Computed values

According to ωB97M-V/SMD//B3LYP-D4, the aqueous cleavage of the B-N bond of B(OH)2-NHB(NH2)2 (a cluster model of boron nitride) by HF with H3O⁺ (3 further explicit waters, etchant at 1 mol/L, its parts already together, an alternative to the lowest path found, associative path) (remark: this method missed its lab check) has an activation free energy at 25 °C (largest rise from the reactants or any earlier minimum) of 51.9 kJ mol⁻¹.
According to PBE0-D3(BJ)/SMD//B3LYP-D4, Ta-O scission by HOAc (aqueous, Ta2O5 modeled as the cluster TaO(OH)2-OTaO(OH)2) (3 further explicit waters, etchant at 1 mol/L, a path on which the metal first binds the new group) (remark: this method missed its lab check; the metal has fewer neighbors than in many solids, so may react far more easily than its film; the metal may hold too few waters; ωB97M-V's barriers on metals are below measured ones; forms with a further bridge, which can be much lower, were left out) has an activation free energy at 25 °C (largest rise from the reactants or any earlier minimum) of 71.5 kJ mol⁻¹ and a log₁₀(k_TST/s⁻¹) per bond (25 °C, [etchant] = 1 M) of 0.3.